VSb3O7 (P-1, no. 2), (0 1 0) face by r2SCAN+rVV10 -> surface energy 0.53 J/m2
MgHgGe2P4 (I-4), (112) surface by DFT (r2SCAN) (remark: may be polar) -> surface energy 0.80 J/m2
YCo9Si2 (I41/amd, no. 141), (2 1 1) face by DFT (r2SCAN) -> surface energy 2.17 J/m2
Hg8In (I4/mmm, no. 139), (1 1 0) face by r2SCAN+rVV10 -> surface energy 0.45 J/m2